Simulation summary

[SCAN] tetragonal Zr4TaN4 [I4/m]: density of states within about 0.2 eV of the Fermi level = 0.289 states/eV per atom
[r²SCAN+SOC] rhombohedral Y2AsTe [R-3m] (remark: doubtful: it includes the strain energy of another functional's geometry): formation energy = -1.77 eV per atom
[HSE06 hybrid DFT] rhombohedral LaCdPO [R-3m]: calculated band gap = 2.14 eV
[optB88-vdW] trigonal Pb2I3Br [P-3m1]: electron effective mass = 0.51 electron masses
[r2SCAN meta-GGA] Ca4GaTaO8 [Cmmm] (remark: doubtful): hole mass (harmonic mean over directions) = 1.508 m_e
[DFT (PBEsol)] tetragonal In3PAs2 [I-4m2]: volume = 27.3 Å³ per atom
[HSE06 hybrid DFT] orthorhombic Cd3CaO4 [Cmmm], -0.5% (001) biaxial strain: lattice constant a = 6.645 Å, lattice constant b = 9.419 Å, lattice constant c = 3.383 Å, density = 6.922 g/cm³, mean distance to the nearest neighbour = 2.352 Å, shortest distance from Cd to its first shell of neighbours = 2.345 Å
[DFT (PBEsol)] cubic Au12Zn3Cu [Im-3m], +2.4% biaxial strain in (001), no Poisson relaxation (remark: doubtful: the k-mesh, or the interpolation on it, may be too coarse): density of states within about 0.4 eV of the Fermi level = 0.332 states/eV per atom